HSE06 predicts that the (01-11) surface of Sr5Nb4O15 (P-3c1) (ending in SrO2 (out of SrO3) over SrO, O (out of SrO3) and O, from the bulk band edges) has an ionisation energy of 6.06 eV. HSE06 predicts that the (10-1) surface of C8H11NO7 (P-1) (ending in H over H2O, from the bulk band edges) has an ionisation energy of 5.76 eV. r²SCAN+U predicts that VBaOF₄ (1 0 0) (#43) (terminated by OF (out of OF₃) over 2 F (out of OF₃) and Ba₂V₂F₂, from the bulk band edges) has an ionisation energy of 6.26 eV. r²SCAN predicts that tribarium silicate (1 0 1) (#140) (terminated by a half layer of O over O and Ba, from the bulk band edges) has an ionisation energy of 4.37 eV. r²SCAN+U predicts that LaNiO₄ (0 1 1) (#2) (terminated by a half layer of O over O, from the bulk band edges) has an ionisation energy of 6.05 eV. HSE06 gives PbBiO₅As (0 0 1) (#12) (terminated by O over As, from the bulk band edges) an ionisation energy of 8.59 eV. HSE06 predicts that FeRbS₂ (0 0 1) (#71) (terminated by Rb over S, from the bulk band edges) has an ionisation energy of 4.67 eV. r²SCAN gives the (001) surface of α-Ca(BH4)2 (Fddd) (ending in 2 H over BH2, from the bulk band edges) an ionisation energy of 7.81 eV. r²SCAN predicts that Mg₅CaAs₄ (0001) (#164) (terminated by a half layer of Mg over As, from the bulk band edges) has an ionisation energy of 3.82 eV. HSE06 gives RuRhSr₂O₆ (101̄4) (#148) (terminated by 2 O over Sr₂RhRuO₂, from the bulk band edges) an ionisation energy of 6.17 eV. r²SCAN+rVV10 predicts that the (100) surface of Zn4Te3Se (P-43m) (ending in half a plane of Zn over 2 Te, from the bulk band edges) has an ionisation energy of 5.20 eV. r²SCAN predicts that Ag₂CuN₄O₁₂ (1 0 0) (#2) (terminated by a half layer of O over NO (out of NO₃) and O, from the bulk band edges) has an ionisation energy of 7.24 eV. r²SCAN predicts that the (51-2) surface of Sr6Mg7H26 (C2/m) (ending in half a plane of H over H, H, half a plane of H and 2 H, from the bulk band edges) has an ionisation energy of 5.32 eV. r²SCAN gives the (1-21) surface of Cu4NiSi2S7 (P1) (ending in 2 S (out of 7 S) over Cu4NiSi2, from the bulk band edges) an ionisation energy of 6.64 eV. r²SCAN+rVV10 predicts that BeZnTe₂ (1 0 1) (#122) (terminated by a half layer of Te over Zn, from the bulk band edges) has an ionisation energy of 5.86 eV. r²SCAN gives the (110) surface of Ag2MgGaF7 (Imma) (ending in half a plane of F over F and F, from the bulk band edges) an ionisation energy of 6.78 eV. HSE06 gives the (100) surface of BaSrHfSnO6 (F-43m) (ending in HfSnO4 over BaSrO2, from the bulk band edges) an ionisation energy of 6.37 eV. r²SCAN+rVV10 predicts that Bi₃ScBa₃ (0 1 0) (#14) (terminated by Bi over Ba, a half layer of Ba, a half layer of Ba and ScBi₂, from the bulk band edges) has an ionisation energy of 3.51 eV. r²SCAN gives Na₂BaMgP₂O₈ (0001) (#147) (terminated by a half layer of Ba over O, from the bulk band edges) an ionisation energy of 5.52 eV. HSE06 predicts that Ga₄MnMgSe₈ (1 0 2) (#81) (terminated by Se over MnGa₂Se₃, from the bulk band edges) has an ionisation energy of 6.69 eV. HSE06 predicts that C₁₀H₁₂Br₁₀S₈ (1 2 1) (#2) (terminated by H over H and C₃H₂S₄Br₄, from the bulk band edges) has an ionisation energy of 5.95 eV. HSE06 predicts that Zn₂Cd₃TeSe₄ (1 0 0) (#44) (terminated by Zn2Cd3TeSe4 over Zn2Cd3TeSe4, from the bulk band edges) has an ionisation energy of 5.65 eV. HSE06 gives Cd₃Hg₂SeS₄ (0 0 1) (#119) (terminated by a half layer of Hg over S, from the bulk band edges) an ionisation energy of 5.94 eV. r²SCAN+rVV10 gives the (103) surface of BaAu2Se2 (I41/amd) (ending in half a plane of Au over Se, from the bulk band edges) an ionisation energy of 4.87 eV. HSE06 predicts that RuAlSr₄O₈ (1 0 1) (#65) (terminated by RuAlSr4O8 over RuAlSr4O8, from the bulk band edges) has an ionisation energy of 5.17 eV. r²SCAN predicts that TiO(SO₄)·H₂O (1 0 1) (#19) (terminated by a half layer of O over 2 O and O, from the bulk band edges) has an ionisation energy of 8.23 eV. r²SCAN predicts that silver bichromate (1 0 1̄) (#2) (terminated by O (out of CrO) over O, O, Cr (out of CrO) and CrO, from the bulk band edges) has an ionisation energy of 7.48 eV. r²SCAN predicts that HfZn₂O₄ (2 0 1) (#12) (terminated by a half layer of O over a half layer of Hf, a half layer of O and Zn, from the bulk band edges) has an ionisation energy of 5.99 eV. HSE06 gives C₆H₁₂Cl₂GeSe₂ (0 1 0) (#36) (terminated by H over GeCSe₂, from the bulk band edges) an ionisation energy of 4.91 eV. r²SCAN gives Dion–Jacobson layered perovskite Nb₃Sr₂CsO₁₀ (1 0 1) (terminated by a half layer of O over O and Sr, from the bulk band edges) an ionisation energy of 5.92 eV. HSE06 gives NbK₃S₄ (0 1 1) (#62) (terminated by S over KS, from the bulk band edges) an ionisation energy of 5.94 eV. HSE06 predicts that orthorhombic distrontium germanide (1 0 1) (terminated by Sr over SrGe, from the bulk band edges) has an ionisation energy of 2.53 eV.